Calculated properties

Crystal, Space group, System, Theory, Result
FeNiCu, P3m1, -, DFT-PBEsol, density of electronic states g(E) within roughly 0.2 eV on either side of the Fermi level 0.741 states/eV per atom; Fermi-surface average of v_F 3.628 10⁵ m/s; spin polarization ratio near the Fermi energy -42.55 %; largest atomic spin magnetic moment 2.406 μ_B
RbBSe3, P21/c, "(0 1 0) surface plane, 6.1 Å thick", SevenNet-l3i5 (machine-learned potential), specific surface energy 0.1 J/m²